Computed values

zincblende SiGe, Fe in an interstitial position, alloy with ordered site occupancy, spin-only moment 3 μ_B at charge state +1, 2 μ_B at charge state 0 by HISS (remark: such values missed their lab check) -> E_rel (q = +1, from the q = 0 geometry) 0.15 eV, Huang–Rhys factor S for relaxation in charge state +1 from the geometry of charge state 0 6.5, effective harmonic phonon energy of the q = +1 potential energy curve in the +1/0 configuration coordinate diagram 22 meV, E_rel (q = 0, from the q = +1 geometry) 0.14 eV, Huang–Rhys factor S for relaxation in charge state 0 from the geometry of charge state +1 6.2, effective harmonic phonon energy of the q = 0 potential energy curve in the +1/0 configuration coordinate diagram 23 meV
4H-SiC in P63mc, interstitial O, net spin 1 μB at charge -1 and 0 μB at charge -2, in a metastable form at charge -1 by HSE06 (remark: one charge is never the lowest (negative U); such values missed their lab check) -> E_rel (q = -1, from the q = -2 geometry) 0.51 eV, Huang–Rhys factor S for relaxation in charge state -1 from the geometry of charge state -2 9.5, effective harmonic phonon energy of the q = -1 potential energy curve in the -1/-2 configuration coordinate diagram 48 meV, E_rel (q = -2, from the q = -1 geometry) 0.99 eV, Huang–Rhys factor S for relaxation in charge state -2 from the geometry of charge state -1 15, effective harmonic phonon energy of the q = -2 potential energy curve in the -1/-2 configuration coordinate diagram 61 meV